DFT results

| Crystal | Space group | Case | Theory | Remark | Result |
|---|---|---|---|---|---|
| monoclinic Li2BaGeSTeSe2 | Cm | on the lattice of Li2BaSiSTeSe2 | HSE06 | - | calculated VBM–CBM gap 1.98 eV |
| tetragonal Ti3Pd5 | P4/mmm | - | HSE03 | - | calculated VBM–CBM gap 0.00 eV |
| Pu2O2Se | P-3m1 | - | LDA | - | magnetic moment 2.00 Bohr magnetons per atom |
| rhombohedral Cd6ZnS3Te4 | R3m | - | PET-MAD-S 1.6 (machine-learned potential) | without LO-TO splitting | top zone-centre optical mode 286 cm-1 |
| SrCaF4 | P4/mmm | -3% biaxial strain in the (001) plane, other dimensions held | HSE06 | - | calculated VBM–CBM gap 9.28 eV |
| Ni2AuZn | P4/mmm | at 5 GPa | r2SCAN | - | magnetic moment 0.17 Bohr magnetons per atom |
| cubic TaRuFeAl | F-43m | - | r²SCAN+rVV10 | - | ΔEf -0.53 eV per atom |
| plattnerite (lead dioxide) | - | +0.5% biaxial strain in the (110) plane | r2SCAN | - | εzz (z normal to the (110) plane) -0.209 % |